Simulation summary

Task: estimate the r2SCAN + spin-orbit coupling result for Ta3TeBr7 (space group Cm).
Answer: valence-band spin splitting Δv 18 meV, magnitude of the conduction-band spin splitting 19 meV and linear spin-splitting coefficient of the conduction band 0.21 eV Å

Q: What does r2SCAN+rVV10 give for Cd3K2Ge2S8 (space group C2)?
A: The Ge 4p orbital occupancy per atom is 2.2, the S 3p orbital occupancy per atom is 4.9 and the occupied S 3p band center relative to the valence band maximum is -1.91 eV.